Computed values

Q: What does r²SCAN give for an In atom (bonded to 5 O; 3.70 Å from the defect) at an O vacancy holding one H (charge -1; as H on metal; the missing O was bonded to 3 In; nearest metals In at 1.7 Å, In at 1.7 Å, In at 2.2 Å, Zn at 3.1 Å and Zn at 3.3 Å) in a-InGaZnO4 (low density, 4.75 g/cc) (remark: such values missed their lab check, which had only other elements; a learned potential made the glass; it may ionize in a larger cell; metals trap two of the electrons, and in HSE06 such forms are almost never as stable as charge +1)?
A: The ¹¹⁵In nuclear quadrupole coupling constant (C_Q) is 413 MHz and the ηQ is 0.66.

Q: What does PBEsol on HSE06 geometries give for the Sb-Au pair (Sb_Si–Au_Si) in diamond cubic silicon (space group Fd-3m) (charge 0, spin 1, about C3v symmetry, nucleus: Si with 3 Si at 2.33 to 2.35 Å and 1 Sb at 2.53 Å, 4.17 Å from the atom with the most spin, mean of 3 alike) (remark: the ground state is unsure)?
A: The atomic spin population (Voronoi partitioning) is 0.017 electrons.

Q: What does ωB97M-V/SMD//B3LYP-D4 with no outer waters give for [VO(C6H5O7)(H2O)2]⁻ in aqueous solution (distorted octahedral, doublet, ligand bound by 1 alcohol O and 2 carboxyl O, protonated at carboxyl O; ligand, in any protonation state: citrate)?
A: The WBI for V–O (ligand alcohol donor) is 0.57, the minimum WBI of the V–O bonds to the ligand's carboxyl donor atoms is 0.23, the highest WBI among the bonds from V to the ligand's carboxyl O atoms is 0.45, the V–oxo bond order (Wiberg) is 1.98 and the V–OH2 Wiberg bond index is 0.27.

Task: estimate the BEEF-vdW on rev-vdW-DF2 geometries result for an ordered monolayer of the alkyne C6H10 (R-C≡CH → RCC* + ½ H2, R = butyl) on (111) face of bare iridium (grafting density 5.24 molecules/nm², 1 per simulation cell) (remark: not checked against measurements; a thicker slab probably binds a little more strongly).
Answer: average reaction energy per adsorbate (uncoated surface and gas as reference, negative = favourable) -1.24 eV

Q: What does HSE give for In on Hf's site next to Lu on Hf's site in monoclinic HfO2 (space group P21/c) (charge -1, spin 1/2, about C1 symmetry, nucleus: O with 3 Hf at 2.05 to 2.15 Å, 2.65 Å from the atom with the most spin) (remark: this charge is never the stable one)?
A: The ¹⁷O A-tensor eigenvalue of smallest magnitude is -1.38 MHz, the principal component of A(¹⁷O) with the second-largest magnitude is -1.84 MHz, the oxygen-17 hyperfine interaction tensor eigenvalue farthest from zero is -41.6 MHz and the core-polarisation term of the isotropic ¹⁷O HFCC is 11.2 MHz.

Task: estimate the B3LYP-D4/C-PCM result for the second transition state in the aqueous cleavage of the Si-N bond of Si(OSiH3)(NH2)2-NHSiH3 (a cluster model of silicon oxynitride) by two HF (3 further explicit waters, etchant at 1 mol/L, its parts already together, associative path; at this point: 2 H transfers).
Answer: Si(central)–N(leaving) bond length 1.720 Å and magnitude of the unstable-mode frequency 644 cm⁻¹

Q: What does HSE give for the N-Li pair (N_O–Li_Zn) in zincite (zinc(II) oxide) (charge -1, spin 1/2, about C3v symmetry, nucleus: O with 1 Li at 1.92 Å and 3 Zn at 1.93 to 1.94 Å, 3.35 Å from the atom with the most spin, mean of 3 alike)?
A: The ¹⁷O A-tensor eigenvalue of smallest magnitude is -0.41 MHz, the principal component of A(¹⁷O) with the second-largest magnitude is -0.43 MHz, the oxygen-17 hyperfine interaction tensor eigenvalue farthest from zero is -3.94 MHz and the core-polarisation term of the isotropic ¹⁷O HFCC is 0.77 MHz.

Task: estimate the TASK result for N_Si near the Si3N4/Si(001) interface (2.1 Å from interface 1 on the Si side) (remark: one site in one model; one charge is only metastable; includes a wider rearrangement of the stack; the same calculation in HSE06 missed its lab check).
Answer: -1/-2 CTL with respect to the VBM of Si 1.05 eV

Q: What does transition-state theory on RPBE with r²SCAN+rVV10's prefactor give for Ni/Al(111) (single adatom, B step, triangular microfacet) (remark: the same calculation in r2SCAN+rVV10 missed its lab check on barriers; the adatom is metastable, as it's lower once it enters or rearranges the surface)?
A: The k_hop,down per path (T = 25 °C) is 500000 s⁻¹, the k_hop,down per path (T = 100 °C) is 1.2e+07 s⁻¹, the k_hop,down per path (T = 250 °C) is 4.3e+08 s⁻¹ and the k_hop,down per path (T = 400 °C) is 3.2e+09 s⁻¹.

Task: estimate the r²SCAN+rVV10 result for a Xe atom (no bond to the surface) of reacted XeF2 (split into Xe (with no bond to the surface), F (on Ge and Si) and F (on Si)) on Si0.5Ge0.5(100)-(2×1) slab whose dimer atoms each carry one Cl (adsorbed at an areal density of 0.82/nm²) (remark: one random arrangement of the alloy; other products may be lower).
Answer: height above the topmost non-hydrogen atom of the adsorbate-free surface 2.7 Å

Task: estimate the r²SCAN+rVV10 with PBEsol's Born charges and ε∞ result for the 8-formula-unit SrZrO3 perovskite supercell with 4 Sn substituted for Zr (1 SQS cell, unstressed, sp. gr. P-1, apc ≤ bpc ≤ cpc, monodomain, 0 K, const. strain) (remark: this method missed its lab check).
Answer: smallest eigenvalue of the static dielectric tensor 20.3, second-largest principal static dielectric constant 23.2 and largest principal zero-frequency dielectric constant 23.6

Task: estimate the GGA-PBEsol result for the band of the Si-O stretch of OH bonded to Si (3 modes per cell) at the reacting site after the step O-H* + Hf(NMe2)4 → O-Hf(NMe2)3* + HNMe2 on β-Si3N4(0001) functionalized with OH at 6.0/nm² and NH at 6.0/nm² (A_cell = 1.5 nm²) (remark: not checked against measurements; the product may have lower forms).
Answer: IR intensity per cell from the dynamic dipole normal to the surface 27 km/mol

Q: What does LDA on r²SCAN+rVV10 geometries give for a shorted capacitor of wurtzite ZnO (0001) between Hf-ended HfN(111) electrodes (8 cation planes thick, rock-salt HfN strained to fit the film, single domain) (remark: not checked against measurements; an interface reacted; sensitive to the k-mesh; a band edge is near the Fermi level in r2SCAN+rVV10, so carriers may spill into the film)?
A: The through-thickness electric field in the film (positive along P, negative against it) is -0.8 MV/cm.

Task: estimate the HSE06-D3(BJ)//r²SCAN+rVV10 result for the reaction O-H* + AlH3(NEtMe2) → O-AlH2(NEtMe2)* + H2 (first ligand exchange) on α-cristobalite SiO2(101) surface with 4.9 single silanol groups/nm² (lateral cell size 1.63 nm²) (remark: not checked against measurements).
Answer: reactant adsorption energy (negative if bound) -0.96 eV, E(separated products) − E(separated reactants) -2.16 eV, relative energy of the adsorbed product state before desorption (separated reactants = 0) -2.26 eV and desorption energy of the gaseous byproduct 0.10 eV

Q: What does r²SCAN ΔSCF give for an O atom (of a hydroxyl; neighbours Ga at 1.86 Å (which has 4 O), Ga at 1.89 Å (4 O); H at 1.001 Å; 1.0 Å from the defect) at an O vacancy holding two H (charge +2; as one H on metal and a hydroxyl; the missing O was bonded to 3 Ga; nearest metals Ga at 1.6 Å, Ga at 2.6 Å, Ga at 3.0 Å, Ga at 3.3 Å and Ga at 3.3 Å) in a-Ga-Zn-O (cation ratio Ga:Zn = 5:1) (remark: a learned potential made the glass; without the cell's charged background, about 0.2 eV higher per unit of positive charge)?
A: The core-electron binding energy shift ΔCEBE of O 1s from the O mean in the defect-free film is 1.65 eV.

Q: What does PBEsol ΔSCF on r²SCAN+rVV10 geometries give for a surface Zr atom (bonded to 6 O, and to N of the adsorbate; 1.1 Å below the adsorbate-free surface's top heavy atom) beside intact adsorbed HNMe2 on ZrO2(-111) (monoclinic, clean surface) (adsorbed at an areal density of 0.75/nm²) (remark: its lab check passed, but had no case like this; its calibration, in a metal, may not carry over; less sure for a transition metal in a compound)?
A: The Zr 3d5/2 core ionization energy (relative to the vacuum level of the surface with no adsorbate, calibrated using one experimental peak) is 186.51 eV.

Task: estimate the r²SCAN-D4/SMD//B3LYP-D4 result for the aqueous Ge–O cleavage reaction between F⁻ and Ge(OH)F2-OSiH3 (a molecular model of the oxide of SiGe) (3 additional explicit H₂O, etchant at 1 mol L⁻¹, associative reaction path) (remark: this method missed its lab check).
Answer: complexation free energy at 25 °C (reactant complex minus separated reactants) 8.7 kJ mol⁻¹, activation free energy from the separated reactants to the first transition state (Ge–O bond formation) at 25 °C 9.1 kJ mol⁻¹, relative free energy ΔG of the adduct IM1 at 25 °C (separated reactants taken as zero) -24.5 kJ mol⁻¹, Gibbs free energy of the second intermediate (adduct) relative to the separated reactants at 25 °C -37.2 kJ mol⁻¹, Gibbs free energy change from the separate reactants to transition state 3 (forming the Ge–F bond and transferring H) at 25 °C -11.6 kJ mol⁻¹ and Gibbs energy of the third reaction intermediate (adduct) minus the summed Gibbs energies of the individual reactants at 25 °C -21.5 kJ mol⁻¹

Task: estimate the r²SCAN result for a Si dangling bond (backed by three O) near the interface of SiO2 on the polar faces of 4H-SiC (4.6 Å into the amorphous SiO2 from interface 1, the Si face, (0001), of 4H-SiC against SiO2, total charge 0, reaction: Si-H + H2S → Si-SH + H2) (remark: one path at one site in one model; an end point may not be fully relaxed; not checked against measurements).
Answer: initial-state energy EIS referenced to the isolated neutral passivated dangling bond and H2S(g) 0.25 eV and E(TS) w.r.t. isolated passivated site (q = 0) + gas-phase H2S 2.23 eV

Q: What does r²SCAN+rVV10//rev-vdW-DF2 give for the reaction (CH3)2NNH2* → N(CH3)2* + NH2* on Rh(111) precovered with 6.0 Cl per nm² (1.01 nm² cell) (remark: the same calculation in rev-vdW-DF2 missed its lab check on clean surfaces' barriers; the layer rearranges into a higher form than its reference, and a lower one may exist; the slab's lower magnetic state isn't used)?
A: The activation barrier relative to the adsorbed reactant is 0.92 eV and the ΔΔE_TS (covered − clean, each vs. gas phase) is 0.63 eV.

Task: estimate the r²SCAN result for an O atom (bonded to 1 In and 2 Ga; 2.68 Å from the defect) at interstitial H (charge -1; as H on metal; nearest metals Ga at 1.6 Å, Ga at 2.2 Å, Ga at 2.6 Å, In at 2.8 Å and Ga at 3.1 Å) in a-In-Ga-O (cation ratio In:Ga = 1:2) (remark: not checked against measurements; a learned potential made the glass; usually not the lowest form at this charge; without the cell's charged background, about 0.2 eV higher per unit of positive charge; with the core hole its sign may differ).
Answer: initial-state O 1s core-level binding energy shift relative to the O average in the defect-free film -0.16 eV and initial-state chemical shift of the O 1s XPS binding energy from the same atom's defect-free value 0.09 eV

Task: estimate the rev-vdW-DF2 result for HI on Mo(110) with 2.7 preadsorbed CH2CHCH2 per nm² (lateral cell area: 1.12 nm²).
Answer: q_Bader(ads) -0.27 e, adsorption-induced work function change 0.03 eV and highest unscaled harmonic adsorbate frequency ω_max 1176 cm⁻¹

Task: estimate the GGA-PBEsol result for interstitial W at the 1/2⟨111⟩ 71° mixed dislocation in W (space group Im-3m) (Burgers vector 1/2⟨111⟩, line along ⟨111⟩, glide plane (110), one defect per 8.2 Å of line) (remark: the same calculation in r2SCAN missed its lab check; may not be converged with the cell's size).
Answer: Eb to the dislocation, positive if attractive 9.46 eV

Q: What does DFT-LDA give for tetragonal (P42/nmc) Hf0.5Zr0.5O2 with La on 6.25% of the cation sites and Ta on 6.25% of the cation sites (clamped to the polar phase's (001) plane at 0% biaxial strain, in its own lowest orientation, one quasi-random Hf14Zr14La2Ta2O64 cell) (remark: the same calculation in r2SCAN+rVV10 missed its lab check; the tetragonal cell is distorted, and is tetragonal only on average)?
A: The energy relative to the polar orthorhombic Pca2_1 film is 25.1 meV per formula unit.

Q: What does HSE give for the Si-N pair (Si_La–N_O) in hexagonal lanthana (space group P-3m1) (charge +1, spin 1/2, on the O site with 6 La at a mean 2.73 Å, about Cs symmetry, nucleus: Si with 4 O at 1.65 to 1.68 Å, part of the defect, 3.62 Å from the atom with the most spin) (remark: this charge is never the stable one)?
A: The atomic spin population (Voronoi partitioning) is -0.001 electrons.